DFT results

Within PBEsol on HSE06 geometries, the In-Fe pair (In_Si–Fe_i) in diamond cubic silicon [Fd-3m, no. 227] (charge +1, spin 2, about Cs symmetry, nucleus: Si with 4 Si at 2.34 to 2.40 Å and 1 Fe at 2.84 Å, 2.84 Å from the atom with the most spin, mean of 2 alike) (remark: another electronic state than HSE06's; not a gapped ground state in this method; the isotropic part lacks core polarization) is found to have an isotropic ²⁹Si hyperfine coupling a of -4.53 MHz and an axial ²⁹Si hyperfine coupling b (A∥ = a + 2b) of -0.50 MHz.